Computed values

Compound; Symmetry; Theory; Formation energy [eV per atom]
SnWS₂Te₂; P3m1, trigonal; rev-vdW-DF2; -0.25